Calculated properties

When the gas-phase formation of MoO2ClF and SiClF3 from MoO2Cl2 and SiF4 via ligand exchange is calculated with ωB97X-D3(BJ), the distance between the newly bonded Mo and F atoms in the first product is 1.84 Å, the MBO(Mo–F) for the new bond in the first product is 0.82, the net atomic charge of Mo in the first product by Hirshfeld partitioning is 0.99 e, the length of the new silicon–chlorine bond in the second reaction product is 2.00 Å, the Mayer bond order of the second product's new silicon–chlorine bond is 1.28 and the Hirshfeld partial charge q(Si) in the second product is 0.59 e.
When gaseous SeCl(NEt2) (name: chloro(diethylamido)selenium) is calculated with binary-encounter-Bethe (BEB) theory on G0W0 levels//ωB97X-D3(BJ) (remark: not checked against measurements), the total electron-impact ionization cross section at 70 eV is 22.0 Å², the total electron-impact ionization cross section at 100 eV is 21.1 Å², the total electron-impact ionization cross section at 200 eV is 16.4 Å², the total electron-impact ionization cross section at 500 eV is 9.41 Å² and the total electron-impact ionization cross section at 1000 eV is 5.66 Å².
We ran r²SCAN+rVV10 on the reaction Si-C + HBr → Si-Br + H-C of one molecule with one Si-C bond in amorphous silicon oxycarbide with 9% C and no H (modelled as Si42C10O64) (at one 1.85 Å bond picked as typical, with the attacked Si bonded to 3 O and 1 C, and the leaving C to 4 Si at angles of 106°, 114° and 122° to the bond, at the transition state) (remark: the glass is a bond-switching model; the highest of 3 saddles; a higher saddle may lie on the way; the search may have missed a lower form) and found that its q_Bader(attacked Si) is 3.16 e, its net Bader charge on the departing C is -2.21 e, its Bader charge on the Br atom of the molecule is -0.75 e and its Bader charge on the transferred H atom is 0.12 e.
We ran harmonic transition-state theory on RPBE//rev-vdW-DF2 on the reaction HCOOH* → COOH* + H* on Ir(211) precovered with 1.6 hfac per nm² (1.82 nm² cell, hfac: hexafluoroacetylacetonate) (remark: the barrier may be too high, as the path starts above the reactants' lowest state; the path may rise further; only an estimate, as no saddle converged) and found that its log10 of the forward rate coefficient in s⁻¹ at 200 °C is 5.2, its log10 of the forward rate coefficient in s⁻¹ at 300 °C is 6.5, its log10 of the forward rate coefficient in s⁻¹ at 400 °C is 7.3 and its log10 of the site-normalized backward rate constant in s⁻¹ at unit coverages, 300 °C is -0.9.
We ran RPBE//r²SCAN+rVV10 on the ligand transfer F* + Al(C2H5)3 → C2H5* + AlF(C2H5)2, which hands C2H5 to a top In atom (originally bonded to 3 O and 3 F) on fluorinated (111)-oriented slab of bixbyite In2O3 with 3.4 × 10¹⁴ fluorine atoms per cm² (1.78 nm² cell) (remark: r2SCAN+rVV10 missed its lab check on barriers; a higher saddle may lie on the way; a lower path may exist; the barrier may be largely the molecule's release from another site; the reagent may bind far more strongly at the surface's O) and found that its activation energy from the adsorbed state is 1.12 eV and its overall energy barrier, desorption included (largest energy rise from any state to any later state) is 1.12 eV.
We ran HSE06 on germanium ad-atom on a single freestanding sheet of 2H-phase MoSe2 (remark: such sites, shapes and spins missed their lab check) and found that its d_min(Ge–Se) in charge state -1 is 2.45 Å, its Ge atom height h relative to the outer atomic plane of the sheet at charge -1 is 2.38 Å and its net atomic charge of Ge from Bader analysis, charge state -1 is 0.09 e.
When GaSb:S (F-43m, N_S = 5.5×10²⁰ cm⁻³, 3.12% of Sb sites) (periodic array of neutral dopants, at the undoped r2SCAN+rVV10 lattice, no spin-orbit coupling) is calculated with r2SCAN (remark: not checked against measurements), the root-mean-square matrix element for electron scattering by dopants, multiplied by the cell volume, at wavevector transfer 0.89 Å⁻¹ and 0.14 eV from the band edge is 200 eV Å³.
We ran PBEsol on the band of the bend of OH bonded to Si (mixed with the Si-O stretch of OH bonded to Si; motion of the slab's own bonds; the lower in wavenumber of 2 such; one mode per cell) at the reacting site before the step O-H* + O-MoO2Cl* → (O)2MoO2* + HCl (earlier: MoO2Cl2 binds at O-H and loses Cl as HCl) on Si(100)-(2×1), with one OH and one H on each dimer, and every OH on the same side of the row (1.2 nm² cell) (remark: another conformer than in r2SCAN+rVV10) and found that its wave number (harmonic) is 871 cm^-1.